{"compound": "non-crystalline In-Zn oxide of metal composition In:Zn = 5:1", "system": "O atom (bonded to 3 In and 1 Zn; 3.75 Å from the defect) at an O vacancy (charge 0; the missing O was bonded to 3 In and 1 Zn; nearest metals In at 2.0 Å, In at 2.2 Å, In at 2.5 Å, Zn at 3.3 Å and In at 3.5 Å)", "method": "r²SCAN", "remark": "such values missed their lab check; a learned potential made the glass; it may ionize in a larger cell", "oxygen-17 quadrupolar coupling C_Q [MHz]": 2.52, "EFG asymmetry parameter η": 0.57}
{"compound": "pair of carbon atoms replacing neighboring sulfur atoms on opposite faces of a free-standing 2H-phase MoS₂ monolayer", "method": "HSE06", "remark": "a lower bound, as the guest's own compounds aren't counted; not checked against measurements", "neutral-defect formation energy (molybdenum-rich, C from graphite) [eV]": 4.58, "neutral-defect formation energy (sulfur-rich, C from graphite) [eV]": 7.50}
{"compound": "clean Si(111)-(2×2) with adatoms", "system": "reaction GeH3SiH3(g) → GeH3* + SiH3* (dissociative adsorption; GeH3 goes to the Si adatom and SiH3 to the Si rest atom) at an adatom and the nearest rest atom (bare Si and bare Si), 1.54 nm² cell", "method": "transition-state theory on RPBE//r2SCAN+rVV10", "remark": "r2SCAN+rVV10 missed its lab check on barriers", "log10 of the reaction rate per free site in s⁻¹ from the gas at 1 Torr and 400 °C": -3.8, "log10 of the reaction rate per free site in s⁻¹ from the gas at 1 Torr and 600 °C": -2.5, "log10 of the reaction rate per free site in s⁻¹ from the gas at 1 Torr and 800 °C": -1.7, "log10 of the reaction rate per free site in s⁻¹ from the gas at 1 Torr and 1000 °C": -1.0}
{"compound": "gas-phase ligand-exchange reaction RuHF₄ + BH₃ → RuH₂F₃ + BH₂F", "method": "r2SCAN-D4//ωB97X-D3(BJ) (ωB97X-V for some structures)", "remark": "not checked against measurements; a lower saddle may exist", "ΔH≠ at T = 298 K, quartet spin surface, step 2 of 2, relative to separated reactants [kJ/mol]": -29.3}
{"compound": "the aqueous cleavage of the Ti-N bond of TiF3-NHTi(OH)3 (a cluster model of the oxidised surface of a nitride of Ti) by HO2⁻ (keeping its O-O bond)", "system": "3 further explicit waters, etchant at 1 mol/L, a path on which the metal first binds the new group", "method": "r2SCAN-D4/SMD//B3LYP-D4", "remark": "this method missed its lab check; includes the metal's uptake of water; the metal may hold too few waters; forms with a further bridge, which can be much lower, were left out", "G_rel of intermediate 3 (bond intact, new non-H2O ligand on metal, zero at separated reactants, 25 °C) [kJ/mol]": -179.0, "ΔG(isolated reactants → Ti–N cleavage TS4) at 25 °C [kJ/mol]": -153.3, "Gibbs energy ΔG of the post-reactive complex relative to the reactants at infinite separation (25 °C) [kJ/mol]": -227.6}
{"compound": "alpha-gallium nitride", "system": "iron-arsenic pair (FeGa–AsN), charge -1, spin 2, about C1 symmetry, nucleus: Ga with 4 N at 1.90 to 1.96 Å, 3.27 Å from the atom with the most spin", "method": "r2SCAN on HSE06 geometries", "remark": "the isotropic part lacks core polarization; in a test radical the isotropic part was over 25% off the all-electron value", "A_iso(⁶⁹Ga) [MHz]": 10.1, "axial hyperfine coupling constant b of ⁶⁹Ga (with A∥ = a + 2b) [MHz]": 0.72}
{"compound": "amorphous Si4O5N2", "system": "reaction Si-N + HBr → Si-Br + H-N of one molecule with one Si-N bond, at one 1.73 Å bond picked as typical, with the attacked Si bonded to 2 O and 2 N, and the leaving N to 3 Si at angles of 123° and 125° to the bond", "method": "PBE0-D3(BJ) on r2SCAN+rVV10 geometries", "remark": "barely checked against measurements; a learned potential made the glass; probably about 0.2 eV too low, to judge by coupled cluster on molecules; the attacked bond doesn't fully break", "energy of the activated complex relative to the free gas and the bare glass [eV]": 1.38, "energy barrier relative to the most stable pre-reaction complex at the bond [eV]": 0.62}
{"compound": "Ga₂O₃ in the amorphous state", "system": "Ga atom (bonded to 6 O; 3.46 Å from the defect) at an O vacancy holding one H (charge -1; as H on metal; the missing O was bonded to 3 Ga; nearest metals Ga at 1.5 Å, Ga at 1.7 Å, Ga at 2.0 Å, Ga at 3.1 Å and Ga at 3.3 Å)", "method": "r²SCAN", "remark": "not checked against measurements; a learned potential made the glass; metals trap two of the electrons; without the cell's charged background, about 0.2 eV higher per unit of positive charge; with the core hole its sign may differ", "Ga 1s BE shift (initial state only) vs. mean Ga BE of the defect-free film [eV]": -0.72, "initial-state Ga 1s core-level shift (CLS) from the same atom's binding energy in the pristine structure [eV]": -0.17}
{"compound": "the reaction HI* → H* + I* on Ru(0001) precovered with 1.9 (Cp) per nm²", "system": "1.59 nm² cell", "method": "r2SCAN+rVV10//rev-vdW-DF2", "remark": "the same calculation in rev-vdW-DF2 missed its lab check on clean surfaces' barriers", "activation energy from the adsorbed reactant [eV]": 0.24, "reverse activation energy relative to the separately adsorbed products [eV]": 2.74}
{"compound": "hexagonal La2O3", "space_group": "P-3m1", "system": "vanadium (V, which isn't a vacancy) on La's site, charge +1, spin 1/2, about Cs symmetry, nucleus: La with 7 O at 2.32 to 2.73 Å, 3.39 Å from the atom with the most spin", "method": "DD-PBE0 on HSE06 geometries", "remark": "hardly checked against measurements for such a metal; the isotropic part lacks core polarization", "¹³⁹La isotropic hyperfine coupling constant [MHz]": 43.6, "b(¹³⁹La) (A∥ = a_iso + 2b) [MHz]": 2.18}
{"compound": "free-standing (112) slab of tetragonal (P42/nmc) HfO₂ with 8 cation layers", "system": "indexed on a 3.6 × 3.6 × 5.2 Å cell, with 1 × (O replaced by NH) on each face per 36 Å² cell", "method": "r2SCAN+rVV10", "remark": "the same calculation in HSE06 missed its lab check; it may have no barrier to the lower form; sensitive to the arrangement of H; only metastable; the k-mesh can miss a band edge", "ionization energy from the bulk VBM averaged over both surfaces [eV]": 6.52}
{"compound": "P on Si's site near the interface of HfO2/SiO2 on Si(001)", "system": "2.1 Å into the Si from interface 1, the upper (001) face of Si against SiO2", "method": "HSE06", "remark": "one site in one model; includes a wider rearrangement of the stack; this method missed its lab check", "defect level (+1/0) above EV of silicon [eV]": 0.65}
{"compound": "aqueous reaction between Si(OH)(CH₃)₂(OSi(OH)₃) and H₂O₂ yielding Si(OH)(CH₃)₂(OOH) plus Si(OH)₄", "system": "undissociated molecules at 1 mol/L in pure water, no explicit solvent", "method": "ωB97M-V/SMD//B3LYP-D4", "remark": "checked against only a few measurements", "Gibbs free energy of reaction at 25 °C [kJ/mol]": 19.2, "reaction electronic energy [kJ/mol]": 27.1}
{"compound": "non-crystalline In–Ga–Zn oxide with [In]:[Ga]:[Zn] = 2:1:3", "system": "metal with a share of the trapped electrons at an O vacancy (charge 0)", "method": "HSE06 on r2SCAN geometries", "remark": "such values missed their lab check, which had only other elements; a learned potential made the glass; some sites may ionize in a larger cell; some sites include a lasting rearrangement of the glass", "mean magnitude of the ¹¹⁵In quadrupolar coupling constant C_Q over the 5 sites coordinated by 5 O [MHz]": 235}
{"compound": "rutile titanium dioxide", "system": "vanadium substituting for titanium, charge 0, spin 1/2, about C2v symmetry, nucleus: Ti with 6 O at 1.94 to 1.98 Å, 3.58 Å from the atom with the most spin, mean of 4 alike", "method": "PBEsol on HSE06 geometries", "remark": "not checked against measurements; its structure isn't quite that of the measured centre", "⁴⁷Ti quadrupolar coupling constant [MHz]": -15.4}
{"compound": "cubic ZnS (F-43m) with Br on 6.25% of the S sites (1.6×10²¹ cm⁻³)", "system": "periodic array of neutral dopants, at the undoped r2SCAN lattice", "method": "r²SCAN", "remark": "not checked against measurements; rough, as the carriers share unlike valleys", "average relative change in lattice parameter for an unconstrained cell [%]": 0.886, "relative change in lattice parameter per unit dopant concentration [Å3]": 5.55, "calculated lattice-strain contribution to the doping-induced band gap change [eV]": -0.123}
{"compound": "GeSe in the amorphous state", "system": "one N2 molecule, at one cell's bottleneck, in a ring of 11 Ge and 5 Se atoms, centred 1.8 Å from the nearest atom of the undisturbed glass, closest contact N to Se 2.88 Å", "method": "rev-vdW-DF2 on r2SCAN+rVV10 geometries", "remark": "not checked against measurements; a learned potential made the glass; the top is approximate, as no saddle converged", "activation energy of permeability (peak of the lowest-barrier path across the glass, gas-phase reference) [eV]": 1.29, "migration barrier from the lowest-energy site to the highest saddle point on the most favorable path through the glass [eV]": 1.05}
{"compound": "amorphous Ga-Zn oxide (Ga:Zn = 5:1)", "system": "Ga atom (bonded to 4 O at 1.81 to 1.93 Å), defect-free, quenched sample 4", "method": "r²SCAN", "remark": "such values missed their lab check; a learned potential made the glass", "quadrupole interaction constant C_Q of the ⁷¹Ga nucleus [MHz]": 19.7, "EFG asymmetry parameter η": 0.13}
{"compound": "rhodium", "space_group": "#225", "system": "calcium on a lattice site (CaRh)", "method": "RPBE on r2SCAN geometries", "remark": "not checked against measurements", "heat of solution of Ca from bulk calcium [eV]": 0.56}
{"compound": "the reaction SiH3CH3* → SiH2CH3* + H* on Si-terminated PtSi(011) (axes b < a < c) precovered with 6.3 Cl per nm²", "system": "1.58 nm² cell", "method": "rev-vdW-DF2", "remark": "the surface itself rearranges", "stretched Si-H bond length in the TS geometry (bond breaking) [Å]": 1.95, "TS imaginary mode frequency with a frozen slab (absolute value) [cm-1]": 224, "total net Bader charge of the adsorbed species in the TS geometry [e]": 0.36, "ΔE_ZPE‡ for the forward reaction [eV]": -0.01}
{"compound": "monolayer GaInSe₂Te in the α-In₂Se₃ structure (bottom to top: Se-Ga-Te-In-Se)", "system": "the polar form is the one with its fourfold metal below, lowest form kept from a search in a 3×1 cell, on the polar form's lattice, space group P1", "method": "r2SCAN+rVV10", "remark": "not checked against measurements; rough, as the gap is nearly or fully closed; the gap closes away from the polar form, so it's sensitive to the k-mesh; only roughly relaxed, and may have returned to the polar or another known form", "ΔE_tot w.r.t. the polar polymorph [meV per 5-atom cell]": -48.00}
{"compound": "H/Ge(110) at a coverage of one H on every top-layer Ge atom", "system": "etch step (*Ge)(*GeH)2GeBr + HBr(g) → (*GeH)2GeBr2 + *GeH (HBr breaking the Ge-Ge back bond), 1.36 nm² cell", "method": "HSE06-D3(BJ)//r2SCAN+rVV10 with a ωB97M-V cluster correction", "remark": "r2SCAN+rVV10 missed its lab check on barriers", "forward barrier from the adsorbed state [eV]": 2.19, "ETS (relative to separated reactants) [eV]": 1.97, "Ea,rev [eV]": 2.18}
{"compound": "polar o-ZrO₂ with 6.25% of the cations replaced by Sn", "system": "(111) film at -2% biaxial strain, one quasi-random Zr30Sn2O64 cell, uniform polarization reversal with the polar and spacer layers swapping roles", "method": "HSE06 on r2SCAN+rVV10 geometries", "remark": "not checked against measurements", "polarisation switching barrier [meV per formula unit]": 26.5}
{"compound": "single Mn adatom on α-cristobalite SiO2(101) with 2.4 OSiMe3 and 2.4 OH per nm²", "system": "unreacted with the surface", "method": "HSE06+D3(BJ)//r2SCAN+rVV10", "remark": "the same calculation in r2SCAN+rVV10 missed its lab check; an atom lies within the surface", "atomic binding energy to the surface, referenced to the atom in vacuum (positive if bound) [eV]": 0.51}